Calculated properties

r2SCAN run on Rb2SrNp2O7 (space group I4/mmm) finished: electron band mass = 2.40 mₑ
r²SCAN+rVV10 shifted to the HSE06 gap run on MgHSe (space group C2/m) finished: RI (long-wavelength limit) = 1.93, electronic dielectric constant = 3.71, RI at 589 nm = 1.99, long-wavelength birefringence = 0.064, birefringence at 589 nm = 0.071, reciprocal dispersive power = 21